Computed values

Q: What does rev-vdW-DF2 give for the transition state for diffusion of N into the Rh(110) surface (1.6 N atoms/nm², between its most stable site on the surface and that up to 2.15 Å deep)?
A: The maximum atomic displacement d_max in the host is 0.91 Å and the E_strain(host) is 1.30 eV.

Q: What does rev-vdW-DF2 give for atomic hydrogen incorporated interstitially just below the (0001)-oriented Ru surface (hydrogen overlayer of 15.7 atoms/nm² (9 per cell), most loosely bound atom at its most stable interstitial site 2.15–4.3 Å deep, others left adsorbed)?
A: The maximum displacement of a substrate atom due to all H atoms in the supercell is 0.06 Å and the host-lattice strain energy per cell due to all H atoms is 0.24 eV.

Task: estimate the rev-vdW-DF2 result for subsurface interstitial B in stepped Mo(321) (1.8 B/nm², most stable site at a depth of 2.15–4.3 Å).
Answer: maximum atomic displacement d_max in the host 0.57 Å and E_strain(host) 1.83 eV

Task: estimate the rev-vdW-DF2 result for Si* on Al/Ni-terminated NiAl(110) (silicon coverage of 1.4 nm⁻², most stable position).
Answer: maximum atomic displacement d_max in the host 0.12 Å and E_strain(host) 0.11 eV